Simulation summary

Task: estimate the r²SCAN+rVV10//rev-vdW-DF2 result for the dissociation of adsorbed H2O into adsorbed OH and H on Ru(0001) (remark: not checked against measurements).
Answer: reaction energy (each species adsorbed separately) -0.62 eV

Q: What does r²SCAN molecular dynamics give for one impact of a neutral 15 eV He atom on adsorbate-free W(100) (incident along the normal, on a line that passes 1.87 Å from W at the top and 0.60 Å from W 1.5 Å below the top, slab at 0 K) (remark: not checked against measurements; one trajectory, not a mean)?
A: The exit angle of the reflected He (from the normal) is 29 degrees and the scattering angle of the reflected He (from its incident direction) is 151 degrees.

Task: estimate the DD-PBE0 on HSE06 geometries result for interstitial N in α-quartz SiO2 [P3221] (charge -2, spin 1/2, about C1 symmetry, nucleus: Si with 4 O at 1.68 to 1.76 Å and 1 N at 1.73 Å, 1.73 Å from the atom with the most spin) (remark: this charge is never the stable one).
Answer: net spin on the atom (in its Voronoi cell) -0.003 electrons

Task: estimate the RPA@PBEsol//r²SCAN+rVV10 result for ZrCl4 adsorbed on Si(100)-(2×1), with one Cl on each dimer atom (coverage 0.85 per nm², intact) (remark: not checked against measurements).
Answer: adsorption energy (negative if bound) -0.29 eV

Q: What does rev-vdW-DF2//r²SCAN+rVV10 give for trichloro(cyclopentadienyl)hafnium adsorbed on O-terminated TiN(111) with 1 ML O on the sites of the next N layer and H on 1/3 of the O atoms (supercell area of 0.93 nm²) (remark: not checked against measurements)?
A: The molecular adsorption energy (negative if bound) is -0.82 eV.

Task: estimate the rev-vdW-DF2 result for Ti(C6H6)2(g) + Si2H6(g) → TiSi2(s) + 2 C6H6(g) + 3 H2(g) (remark: this method missed its lab check, putting depositions too far uphill).
Answer: electronic reaction energy -2.07 eV, reaction free energy with each gas at 1 bar (200 °C) -3.70 eV, reaction free energy with each gas at 1 bar (300 °C) -4.02 eV and reaction free energy with each gas at 1 bar (400 °C) -4.34 eV

Q: What does CCSD(T)//ωB97X-D3(BJ) give for the gas-phase dissociative electron attachment e⁻ + SiHMe(OEt)2 → SiHMe(OEt)⁻ + OEt (remark: not checked against measurements; a structure keeps a stray imaginary mode)?
A: The thermochemical threshold energy at 0 K is 4.09 eV.

Task: estimate the ωB97M-V//ωB97X-D3(BJ) result for the ZrBr + O channel of gas-phase ZrOBr dissociation (remark: not checked against measurements; a ground state's spin is unsure).
Answer: bond dissociation energy at 0 K 7.78 eV

Q: What does HISS give for missing O atom with 2 F atoms added, near the boundary of amorphous HfO2 on amorphous In3GaZn2O8 (d_int = 2.9 Å (in a-In3GaZn2O8, from interface #1)) (remark: one site in one model; includes a wider rearrangement of the stack; a lower structure may be missing; not checked against measurements)?
A: The passivation reaction energy (negative if exothermic) exchanging atoms with F2 molecules (Fermi level at mid-gap of amorphous In3GaZn2O8) is -5.54 eV and the passivation reaction energy (negative if exothermic) from 2 HF, releasing H2 (Fermi level at mid-gap of amorphous In3GaZn2O8) is 0.54 eV.

Q: What does r2SCAN give for an O atom (bonded to 2 In and 2 Ga; 3.54 Å from the defect) at interstitial H (charge -1; as a hydroxyl; nearest metals Ga at 2.5 Å, Ga at 2.7 Å, In at 2.7 Å, Zn at 2.7 Å and Ga at 2.8 Å) in amorphous InGaZnO4 (remark: such values missed their lab check; a learned potential made the glass; it may ionize in a larger cell; metals trap two of the electrons, and in HSE06 such forms are almost never as stable as charge +1; includes a lasting rearrangement of the glass)?
A: The quadrupole coupling C_Q of ¹⁷O is 2.78 MHz and the field-gradient asymmetry η is 0.53.

Q: What does PBEsol give for off-center Cl on the Si site in LuSi [Cmcm] (remark: not checked against measurements)?
A: The formation energy relative to that of Cl's most stable site (extreme Lu-rich limit, where a native defect costs no energy) is 0.00 eV, the formation energy relative to that of Cl's most stable site (extreme Si-rich limit, where a native defect costs no energy) is 0.91 eV and the formation energy relative to that of Cl's most stable site (chemical potentials midway between their two extremes) is 0.00 eV.

Q: What does HSE06 on r²SCAN+rVV10 geometries give for a 5-layer stack of H-MoTe2 in AbA BcB AbA BcB AbA stacking (atomic planes listed from the bottom, A/B/C for anions and a/b/c for cations) (remark: not checked against measurements)?
A: The valence band maximum relative to the vacuum above (at Γ) is -5.111 eV, the share of the valence band maximum on layer 1 from the bottom is 5 %, the share of the valence band maximum on layer 2 from the bottom is 27 %, the share of the valence band maximum on layer 3 from the bottom is 36 %, the share of the valence band maximum on layer 4 from the bottom is 27 % and the share of the valence band maximum on layer 5 from the bottom is 5 %.